Within HSE06, a Ti atom occupying an Y lattice site (Ti_Y) in YCaBa₂Te₄ in P2/m, #10 (1 out of 4) is found to have a net spin magnetisation per cell of 1.944 μ_B and a highest spin magnetic moment among all atomic sites of 1.853 μ_B. Within HSE03, Zn₄Mg₆Sr in P-6m2, #187 is found to have a mean density of states in a window of roughly ±0.4 eV centred on E_F of 0.345 states/eV per atom. Within LDA, a P atom occupying a S lattice site (P_S) (site 1 of 2) in AgAuS₄ in P2/c, #13 (1 out of 16) (remark: doubtful: it includes the strain energy of another functional's geometry) is found to have a substitution energy E_sub of 0.69 eV. Within r2SCAN+rVV10, a neutral Pt-on-Fe antisite defect (Pt_Fe) in Ni₄PtFe₃ in R-3m, #166 (vs. pure elements, 32 atoms/cell) (remark: doubtful: it includes the strain energy of another functional's geometry) is found to have an E_form of -0.30 eV. Within r2SCAN, the neutral Te vacancy (V_Te) in a sheet of MoWSe₂Te₂ (supercell of 36 atoms) (remark: doubtful) is found to have an EA of 4.19 eV. An atomically thin sheet of ReWSeS₃ was studied in PET-OMat-S (machine-learned potential) (remark: doubtful: the cell and its end members may not have kept one structure), where its alloy formation energy referenced to the corresponding WReS₄ and WReSe₄ sheets equals -5.557 meV per atom. A Cl atom occupying a S lattice site (Cl_S) (site 1 of 2) in 4Hb-TaS₂ in P6₃/mmc, #194 (1 out of 24) was studied in rVV10, where its mean density of states in a window of roughly ±0.4 eV centred on E_F equals 0.570 states/eV per atom. Within PBEsol, Ge₂SnSiO₈ in Imm2, #44 is found to have a mass density of 5.983 g/cm3, a mean distance to the closest neighbouring atom of 1.849 angstrom, an a-axis length of 6.254 angstrom, a length of lattice vector b of 6.372 angstrom, a c of 5.852 angstrom and an average distance from Si to its 6 nearest neighbors of 1.823 angstrom.